When cubic Gd3Sn [Pm-3m] is calculated with r²SCAN, the largest atomic moment is 7.64 μB, the magnetisation is 2.39 T, the size of the spin polarisation at Fermi level is 46 % and the lead of parallel spins over the best other order is 51 meV per magnetic atom.
We ran r²SCAN with spin-orbit coupling on ferroelectric SrBi2Ta2O9 and found that its spin splitting at the valence edge in r2SCAN is 2 meV, its linear coefficient of the valence edge's spin splitting in r2SCAN is 0.05 eV Å, its share of Rashba's pattern in the valence edge's spins in r2SCAN is 0.00 %, its spin splitting at the conduction edge in r2SCAN is 7 meV and its linear coefficient of the conduction edge's spin splitting in r2SCAN is 0.29 eV Å.
We ran r²SCAN+U on tetragonal CuNiMnO4 [P4322] and found that its shear modulus is 66 GPa and its Young's modulus is 176 GPa.
When FeCo2Sn4 [C2/m] is calculated with r²SCANh (remark: the magnetic order is undecided), the net moment is 0.90 μB per atom.